Simulation summary

crystal	symmetry	system	method	remark	result
bare Co(0001) surface	-	ordered monolayer of the thiol C11H22S (R-SH → RS* + ½ H2, R = undec-10-enyl), packing density 5.44 molecules/nm², 2 per supercell	BEEF-vdW on rev-vdW-DF2 geometries	not checked against measurements; uncertain by about 0.2 μB	adsorbate-induced shift in the spin moment of the FM slab -0.4 μB per molecule
gas-phase reaction In(SiH3)Cl2 → InCl2 + SiH3	-	-	a collision-limit estimate on ωB97M-V//PBE0-D3(BJ)	not checked against measurements	log₁₀ of the upper-bound high-pressure-limit rate coefficient in s⁻¹ at 200 °C -11.1; log₁₀ of the upper-bound high-pressure-limit rate coefficient in s⁻¹ at 300 °C -6.0; log₁₀ of the upper-bound high-pressure-limit rate coefficient in s⁻¹ at 400 °C -2.4
(110)-oriented CuCl surface	-	reaction Cu(Me2amd)* → Cu vacancy + Cu(Me2amd)(g) (Me2amd = N,N'-dimethylacetamidinate) at a top Cu atom (originally bonded to 3 Cl), 1.60 nm² surface cell	ωB97M-V//r²SCAN+rVV10	not checked against measurements; the whole slab distorted, so it may not be the real surface	energy required for desorption of the etch product 3.49 eV
near-interface Si dangling bond (back bonds: 2 Si, 1 O) in Al2O3 on Si(001)	-	0.6 Å into the Si from interface 1, the upper (001) face of Si against Al2O3, total charge 0, reaction: Si• + HCl → Si-Cl + H	HISS	one path at one site in one model; not checked against measurements	reaction energy at infinite separation of reactants and products 0.96 eV
AlSb	F-43m	Nb on Al's site	DD-RSH-CAM	-	nearest-neighbour distance dNN of Nb (neighbour: Sb), charge +1 2.71 Å; displacement of Nb from the lattice site in charge state +1 0.14 Å; nearest-neighbour distance dNN of Nb (neighbour: Sb), charge 0 2.73 Å; displacement of Nb from the lattice site in charge state 0 0.10 Å; nearest-neighbour distance dNN of Nb (neighbour: Al), charge -1 2.85 Å; displacement of Nb from the lattice site in charge state -1 2.49 Å
zircon (ZrSiO4)	-	H–La defect pair (H_i–La_Zr), charge +1, spin 1/2, about C1 symmetry, nucleus: La with 8 O at 2.29 to 2.58 Å, part of the defect, 2.58 Å from the atom with the most spin	r²SCAN on HSE06 geometries	this charge is never the stable one; the isotropic part lacks core polarization	isotropic part of the ¹³⁹La hyperfine tensor 0.15 MHz; lanthanum-139 axial hyperfine parameter b (with A∥ = a + 2b) 24.7 MHz
C on Si's site near the interface of nitrided SiO2 on the polar faces of 4H-SiC	-	0.7 Å into the 4H-SiC from interface 1, the Si face, (0001), of 4H-SiC against nitrided SiO2, at a site bonded to 3 C + 1 N	HISS	one site in one model; the same calculation in HSE06 missed its lab check	effective U for charge state +1 1.24 eV; effective U for charge state 0 2.72 eV; effective U for charge state -1 0.11 eV
RuOF4* → RuF4* + O* on Ru(0001) already carrying 7.9 × 10¹⁴ NH/cm²	-	surface cell area 1.02 nm²	harmonic transition-state theory on optB88-vdW//rev-vdW-DF2	the same calculation in rev-vdW-DF2 missed its lab check on clean surfaces' barriers; the layer rearranges into a higher form than its reference, and a lower one may exist; may be too fast, as any rise to the separated fragments isn't counted	log10 kf(200 °C) in s⁻¹ 7.0; log10 kf(300 °C) in s⁻¹ 8.1; log10 kf(400 °C) in s⁻¹ 9.0; log10 of the reactive sticking probability at 300 °C, assuming no blocking by the layer 0.0
amorphous Ga-Zn-O with Ga:Zn = 1:1	-	10 O atoms (those within 4 Å of the defect) at an O vacancy (charge +2; the missing O was bonded to 3 Ga; nearest metals Ga at 1.8 Å, Ga at 2.2 Å, Ga at 2.5 Å, Zn at 2.9 Å and Zn at 3.8 Å)	DFT (r2SCAN)	not checked against measurements; a learned potential made the glass; includes a lasting rearrangement of the glass; without the cell's charged background, about 0.2 eV higher per unit of positive charge	mean initial-state O 1s core-level shift (CLS) in binding energy vs. the same atoms without the defect 0.15 eV
face-centered cubic platinum	-	Mo–vacancy pair (VPt–MoPt), ground-state configuration along the migration path	DFT (PBEsol)	this method missed its lab check	relaxation volume -7.0 Å3
H/Ge(110) surface, H-covered everywhere but the reaction site	-	reaction BCl3(g) → BCl2* + Cl* (dissociative adsorption) at two bonded surface atoms (bare Ge and bare Ge), 1.36 nm² surface cell	r²SCAN+rVV10	this method missed its lab check on barriers; a barrierless path may exist	activation barrier from the adsorbed state 0.07 eV; ETS relative to separated reactants -0.28 eV; reverse barrier height Eb,rev 1.19 eV; overall reaction barrier, maximum energy rise from any state to a subsequent state 0.07 eV
(101) surface of α-cristobalite SiO2 with a single-silanol density of 4.9 nm⁻²	-	etch step (*NH)(*O)2SiF + HCl(g) → (*NH)(*O)SiClF + *OH (HCl breaking the Si-O back bond; NH in place of one of the site's O neighbours), 1.63 nm² surface cell	transition-state theory on rev-vdW-DF2//r²SCAN+rVV10	r2SCAN+rVV10 missed its lab check on barriers	log base 10 of the number of barrier crossings per second per open site from the gas at 25 °C and 1 Torr -18.1; log base 10 of the number of barrier crossings per second per open site from the gas at 250 °C and 1 Torr -9.3; log base 10 of the number of barrier crossings per second per open site from the gas at 600 °C and 1 Torr -4.6; decadic logarithm of the barrier-crossing rate constant in s⁻¹ from the adsorbed state at 25 °C -13.2; decadic logarithm of the barrier-crossing rate constant in s⁻¹ from the adsorbed state at 250 °C -2.3; decadic logarithm of the barrier-crossing rate constant in s⁻¹ from the adsorbed state at 600 °C 3.4
Al(CH3)2Cl* dissociating into Al(CH3)2* and Cl* on Al/Ni-terminated NiAl (110) precovered with 2.4 1-dimethylamino-2-propoxide per square nanometre	-	1.64 nm² cell, dmap: 1-dimethylamino-2-propoxide	RPBE//rev-vdW-DF2	the layer has a lower arrangement that the search missed; any barrier to entering the layer is left out	apparent activation energy relative to the gas-phase reactant 0.32 eV
the aqueous cleavage of the Si-O bond of Si(C(CH3)3)(CH3)2-OSiH3 (a cluster model of a silylated oxide or low-k film) by water (helped by H3PO4)	-	3 further explicit waters, etchant at 1 mol/L, direct path with no adduct	ωB97M-V/C-PCM//B3LYP-D4	this method missed its lab check	Gibbs free energy barrier at 25 °C (largest rise from the reactants or any preceding minimum) 131.2 kJ mol⁻¹; log10(k_Eyring/s⁻¹) per bond at 25 °C with 1 mol/L etchant -10.2
zincite (zinc(II) oxide)	-	Sb dopant on a Zn site (SbZn), spin-polarized, total moment 1 μB at charge state +2 and 0 μB at charge state +1	DFT (r2SCAN)	one charge is never the lowest (negative U); such barriers missed their lab check, and real ones can be far lower	classical activation energy for electron capture at charge +2, from the CC diagram 0.02 eV; Marcus activation energy for electron capture by the defect in charge state +2 0.01 eV; Eb,p (classical, CC diagram, q = +1 before capture) 0.03 eV; non-radiative hole-capture barrier by Marcus theory, starting from charge state +1 0.02 eV
monoclinic ZrO2	P21/c	B on Zr's site, charge -1, B relaxed off the site, like an interstitial beside a vacancy, no free-carrier scattering, 1e20 defects/cm³	HSE06 (partly with r²SCAN force constants) + T-matrix and Boltzmann transport	the same calculation in r2SCAN missed its lab check on dopants that give free carriers; the defect's scattering is probably a little low; the host's anharmonic force constants fit less well than usual	mean phonon scattering rate at 1.5 THz due solely to defect-induced IFC changes 8.2 ns⁻¹; mean phonon scattering rate at 2 THz due solely to defect-induced IFC changes 32 ns⁻¹
amorphous In-Ga-O with In:Ga = 1:1	-	Ga atom (neighbours O at 1.84 and 1.92 Å; H at 1.63 Å; nearest metal In at 2.88 Å; 1.63 Å from the defect) with the most spin in its sphere at an O vacancy holding one H (charge 0; as H on metal; the missing O was bonded to 3 In and 1 Ga; nearest metals Ga at 1.7 Å, In at 2.2 Å, In at 2.7 Å, In at 2.8 Å and Ga at 3.5 Å)	LAK on r²SCAN geometries	a learned potential made the glass; this form is never the stable one in HSE06	local s spin magnetization inside the PAW sphere 0.118 electrons; p spin population ρp inside the atom's PAW sphere 0.124 electrons; on-site d spin population (PAW sphere) 0.006 electrons
pristine (010) surface of β-Ga2O3	-	ordered monolayer of the thiol C10H5F17S (R-SH → RS* + H*, R = 1H,1H,2H,2H-perfluorodecyl, H* on a surface anion), packing density 2.91 molecules/nm², 2 per supercell	rev-vdW-DF2	-	number of gauche defects in the tails 0 per cell; average number of bonds between adsorbate and surface, Nb 1.5 per molecule; mean bond length between adsorbate S and surface Ga 2.33 Å
an extra N atom in amorphous Ru72B28	-	in one cell, at the most stable site, with nearby atoms Ru 1.98, Ru 1.99, Ru 2.02, Ru 2.03, Ru 2.05 Å away	DFT (r2SCAN)	a most stable site has a host atom moved to another place, and a lower one may have been missed; a learned potential made the glass	AIM charge of N -1.02 e; rough estimate of the partial volume of nitrogen 5.5 Å3; maximum host-atom displacement (B atom) 4.69 Å
zinc-blende SiGe	F-43m	Ni on Si's site, an ordered alloy, charge -2, spin 1, about C3v symmetry, nucleus: Ge with 4 Si at 2.40 to 2.41 Å, 6.05 Å from the atom with the most spin, mean of 6 alike	r²SCAN on HSE06 geometries	the isotropic part lacks core polarization	isotropic ⁷³Ge hyperfine constant -5.66 MHz; ⁷³Ge axial hyperfine parameter b (defined by A∥ = a + 2b) -0.62 MHz
SiO2 on the polar planes of GaN	-	O atom (bonded to 1 Si at 1.59 Å and 1 Ga at 1.81 Å with an angle of 125°; 4.3 Å from the defect's centre; 1.0 Å into the amorphous SiO2 from the interface at the Ga face (0001) of GaN) at an N vacancy with added O (charge -1; 1.4 Å into the GaN from the interface at the Ga face (0001) of GaN) in a stack	PBEsol ΔSCF on HSE06 geometries	atoms' shifts narrowly missed their lab check; one small model of the interface	O 1s chemical shift from the average binding energy in the bulk-like region of the amorphous SiO2 in the absence of the defect -2.04 eV; O 1s core-level shift in the initial-state approximation, relative to the average for atoms inside the amorphous SiO2 in the absence of the defect -1.02 eV; final-state term in ΔEB(O 1s), taking the interior mean of the defect-free amorphous SiO2 as zero -1.02 eV
a free-standing (100) film of 6 cation layers cut from polar orthorhombic (Pca21) ZrO2	-	polar axis c, 1×2 cell, bare, doped with 2 Nd for Zr and 1 O vacancy per 51 Å² cell, dopants in the outermost cation layer	r²SCAN+rVV10	not checked against measurements; the doped film is only metastable	effective coordination number averaged over Nd sites 5.1; average bond length d_avg at the Nd site 2.347 Å; mean QTAIM charge of Nd 2.15 e; shortest interatomic distance d(Nd–Nd) 4.37 Å; minimum distance between Nd and the oxygen vacancy 2.11 Å; average change in the vectors between bonded atoms far from any dopant 0.04 Å
zinc-blende cadmium(II) telluride	F-43m, no. 216	Tc dopant on a Cd site (TcCd), spin-polarized, total moment 4 μB at charge state +1 and 5 μB at charge state 0	HISS	the spin is unsure; such values missed their lab check	vertical transition energy for radiative electron capture, initial charge state +1 1.50 eV; vertical valence-band-to-defect transition energy, initial charge +1 0.35 eV
clean (10-10) surface of GaN	-	As atom (bonded to 3 H, and to Ga of the surface) of intact adsorbed AsH3, at a coverage of 1.01/nm²	r²SCAN ΔSCF on r²SCAN+rVV10 geometries	not checked against measurements	As 3d5/2 binding energy shift relative to As bonded to 3 H in gas-phase AsH3 -0.38 eV; initial-state term of ΔEB(As 3d5/2) relative to As attached to 3 H in AsH3 gas 1.71 eV; final-state effect on the As 3d5/2 core-electron binding energy shift from As bonded to 3 H in gaseous AsH3 -2.09 eV